{"compound": "elementary step CH₃N(CH₃)CH₂C(CH₂)O* → CH₃N(CH₃)CHC(CH₂)O* + H* on the Ni-terminated (100) surface of δ-Ni₂Si (axes b < a < c)", "method": "optB88-vdW//rev-vdW-DF2", "remark": "the same calculation in rev-vdW-DF2 missed its lab check", "E_TS − E_IS, with the adsorbed reactant as initial state [eV]": 1.20}
{"compound": "CH₃NCH* → CH₃NC* + H* on Ru/Si-terminated RuSi(110) with the CsCl structure", "method": "r²SCAN+rVV10//rev-vdW-DF2", "remark": "the same calculation in rev-vdW-DF2 missed its lab check", "E_TS − E_IS, with the adsorbed reactant as initial state [eV]": 0.90}
{"compound": "reaction Al(CH3)(Cp)* → Al(CH3)* + (Cp)* on Al/Rh-terminated RhAl(110)", "method": "RPBE//rev-vdW-DF2", "E_TS − E_IS, with the adsorbed reactant as initial state [eV]": 0.18}
{"compound": "the reaction SiI2OH* → SiI2* + OH* on Si-terminated Mo3Si(110)", "method": "rev-vdW-DF2", "remark": "this method missed its lab check", "E_TS − E_IS, with the adsorbed reactant as initial state [eV]": 1.02}
{"compound": "reaction Mo((CH3)3CN)2(N(CH3)2)2* → Mo((CH3)3CN)2(N(CH3)2)* + N(CH3)2* on Mo/N-terminated β-Mo2N(001)", "method": "r²SCAN+rVV10//rev-vdW-DF2", "remark": "the same calculation in rev-vdW-DF2 missed its lab check; the program warned about an electronic state", "E_TS − E_IS, with the adsorbed reactant as initial state [eV]": 0.83, "apparent activation energy relative to the gas-phase reactant [eV]": -5.41}
{"compound": "dissociation of adsorbed SiI₃ into adsorbed SiI₂ and adsorbed I on the Si-terminated (021) surface of C49-TiSi₂ (indexed with a < c < b)", "method": "optB88-vdW//rev-vdW-DF2", "remark": "the same calculation in rev-vdW-DF2 missed its lab check; the surface itself rearranges; an adsorbate has partly split; DFT didn't follow the whole path; the saddle is mainly another motion than the bond's breaking", "E_TS − E_IS, with the adsorbed reactant as initial state [eV]": 0.03}
{"compound": "SiSiSi* → Si₂* + Si* on Ir(211)", "method": "optB88-vdW//rev-vdW-DF2", "remark": "the same calculation in rev-vdW-DF2 missed its lab check; an adsorbate's atoms are at most weakly bonded to each other; the barrier may be too low, as DFT didn't follow the whole path; the top lies below the separated reactants or products", "E_TS − E_IS, with the adsorbed reactant as initial state [eV]": 0.42}
{"compound": "cyclo[CH(O)CHCHCHCH]_ad → CHCHCHCHCHO_ad on the (111) surface of Cu", "method": "optB88-vdW//rev-vdW-DF2", "remark": "the same calculation in rev-vdW-DF2 missed its lab check", "E_TS − E_IS, with the adsorbed reactant as initial state [eV]": 0.78}
{"compound": "the reaction TiHCpCl2* → TiCpCl2* + H* on Al-terminated Al3Ti(110)", "method": "RPBE//rev-vdW-DF2", "E_TS − E_IS, with the adsorbed reactant as initial state [eV]": 0.50}
{"compound": "reaction Ru(cymene)(tmm)* → Ru(cymene)* + tmm* on Ru(0001)", "system": "cymene: p-cymene, tmm: trimethylenemethane", "method": "RPBE//rev-vdW-DF2", "remark": "the path may rise further; only an estimate, as no saddle converged; the reactant is unbound in this method, so this means little", "E_TS − E_IS, with the adsorbed reactant as initial state [eV]": 1.08}
{"compound": "CH₃CH₂CH₂CH₃(ads) → CH₃CH₂CH₂CH₂(ads) + H(ads) on NiSi(111) with mixed Ni/Si termination", "method": "r²SCAN+rVV10//rev-vdW-DF2", "remark": "the same calculation in rev-vdW-DF2 missed its lab check", "E_TS − E_IS, with the adsorbed reactant as initial state [eV]": 1.21, "apparent activation energy relative to the gas-phase reactant [eV]": 0.77}
{"compound": "surface reaction Al(N(CH₃)₂)(C₂H₅)(ads) → Al(C₂H₅)(ads) + N(CH₃)₂(ads) on Al-terminated γ-TiAl(110)", "method": "RPBE//rev-vdW-DF2", "E_TS − E_IS, with the adsorbed reactant as initial state [eV]": 0.62}
{"compound": "CH₃C(CH₂)CH₂(ads) → CH₃C(CH)CH₂(ads) + H(ads) on TiN(100) with mixed N/Ti termination", "method": "RPBE//rev-vdW-DF2", "E_TS − E_IS, with the adsorbed reactant as initial state [eV]": 1.85}
{"compound": "the reaction SiClCH3* → SiCH3* + Cl* on Si-terminated MnP-type RhSi(011) (axes b < a < c)", "method": "rev-vdW-DF2", "remark": "this method missed its lab check", "E_TS − E_IS, with the adsorbed reactant as initial state [eV]": 0.24}
{"compound": "*CH₃C(CH₂)NCH → *CH₃C(CH)NCH + *H on CoSi₂(111) (Si-terminated)", "method": "r²SCAN+rVV10//rev-vdW-DF2", "remark": "the same calculation in rev-vdW-DF2 missed its lab check", "E_TS − E_IS, with the adsorbed reactant as initial state [eV]": 0.36}
{"compound": "elementary step Co(CH₃NC(CH₃)NCH₂)(ads) → Co(ads) + CH₃NC(CH₃)NCH₂(ads) on the Co(0001) surface", "method": "RPBE//rev-vdW-DF2", "E_TS − E_IS, with the adsorbed reactant as initial state [eV]": 0.88}
{"compound": "Ta(NH₂)F₄(ads) → Ta(NH)F₄(ads) + H(ads) on ε-TaN(101̄1) (N termination)", "method": "RPBE//rev-vdW-DF2", "E_TS − E_IS, with the adsorbed reactant as initial state [eV]": 1.83}
{"compound": "elementary step CH* → C* + H* on CoAl(110) (Al/Co-terminated)", "method": "rev-vdW-DF2", "remark": "this method missed its lab check", "E_TS − E_IS, with the adsorbed reactant as initial state [eV]": 0.90}
{"compound": "Al(CH₃)₂ClI* dissociation into Al(CH₃)ClI* and CH₃* on the Al/Sc-terminated Al₃Sc(111) surface", "method": "optB88-vdW//rev-vdW-DF2", "remark": "the same calculation in rev-vdW-DF2 missed its lab check; a lower path, on which other bonds change too, may exist; the saddle is mainly another motion than the bond's breaking", "E_TS − E_IS, with the adsorbed reactant as initial state [eV]": 1.08}
{"compound": "breakup of surface-bound SiCl₂OC(CH₃)(CHC(CH₃)(O)) into surface-bound acac and SiCl₂ fragments on the PtSi(011) slab terminated by silicon (bulk cell edges b < a < c)", "system": "acac: acetylacetonate", "method": "RPBE//rev-vdW-DF2", "remark": "the barrier may be far too high, as the path may not begin at the reactant's lowest pose", "E_TS − E_IS, with the adsorbed reactant as initial state [eV]": 1.61}
{"compound": "H atom transfer from adsorbed AlH₂ to the Al-terminated θ-CuAl₂(001) surface, leaving AlH*", "method": "RPBE//rev-vdW-DF2", "remark": "the saddle is mainly another motion than the bond's breaking", "E_TS − E_IS, with the adsorbed reactant as initial state [eV]": 0.47}
{"compound": "the reaction SiO* → O* + Si* on Rh(111)", "method": "r²SCAN+rVV10//rev-vdW-DF2", "remark": "the same calculation in rev-vdW-DF2 missed its lab check; the slab's lower magnetic state isn't used", "E_TS − E_IS, with the adsorbed reactant as initial state [eV]": 1.13, "apparent activation energy relative to the gas-phase reactant [eV]": -2.26}
{"compound": "the reaction CH3C* → CH3* + C* on Hf/N-terminated HfN(100)", "method": "r²SCAN+rVV10//rev-vdW-DF2", "remark": "the same calculation in rev-vdW-DF2 missed its lab check; the program warned about an electronic state", "E_TS − E_IS, with the adsorbed reactant as initial state [eV]": 1.38}
{"compound": "reaction Mo(CH2CHCH2)Cp(CO)2* → Mo(CH2CHCH2)Cp(CO)* + CO* on Mo(110)", "method": "rev-vdW-DF2", "remark": "this method missed its lab check; it probably has a faster way to split", "E_TS − E_IS, with the adsorbed reactant as initial state [eV]": 0.38, "apparent activation energy relative to the gas-phase reactant [eV]": -4.79}
{"compound": "CCHC(ads) → CHC(ads) + C(ads) on Ni(111)", "method": "rev-vdW-DF2", "remark": "this method missed its lab check", "E_TS − E_IS, with the adsorbed reactant as initial state [eV]": 1.26}
{"compound": "the reaction BC* → B* + C* on Al-terminated Al3Ta(110)", "method": "rev-vdW-DF2", "remark": "this method missed its lab check", "E_TS − E_IS, with the adsorbed reactant as initial state [eV]": 2.13}
{"compound": "the reaction SiCl3I* → SiCl2I* + Cl* on Si-terminated tetragonal MoSi2(112)", "method": "r²SCAN+rVV10//rev-vdW-DF2", "remark": "the same calculation in rev-vdW-DF2 missed its lab check", "E_TS − E_IS, with the adsorbed reactant as initial state [eV]": 0.89, "apparent activation energy relative to the gas-phase reactant [eV]": 0.36}
{"compound": "the reaction SiH3OCH(CH2N(CH3)2)(CH3)* → dmap* + SiH3* on Si-terminated NiSi2(111)", "system": "dmap: 1-dimethylamino-2-propoxide", "method": "RPBE//rev-vdW-DF2", "remark": "it probably has a faster way to split; the reactant is unbound in this method, so this means little", "E_TS − E_IS, with the adsorbed reactant as initial state [eV]": 0.75}
{"compound": "the reaction Ir(CH2CHCH2)* → Ir(CH2CHCH)* + H* on Si-terminated IrSi(011) (axes b < a < c)", "method": "r²SCAN+rVV10//rev-vdW-DF2", "remark": "the same calculation in rev-vdW-DF2 missed its lab check; the barrier may be too low, as DFT didn't follow the whole path", "E_TS − E_IS, with the adsorbed reactant as initial state [eV]": 1.49}
{"compound": "reaction Ir(acac)(CO)2* → Ir(CO)2* + acac* on Al/Ir-terminated IrAl(110)", "system": "acac: acetylacetonate", "method": "optB88-vdW//rev-vdW-DF2", "remark": "the same calculation in rev-vdW-DF2 missed its lab check; DFT didn't follow the whole path", "E_TS − E_IS, with the adsorbed reactant as initial state [eV]": 0.90, "apparent activation energy relative to the gas-phase reactant [eV]": -1.78}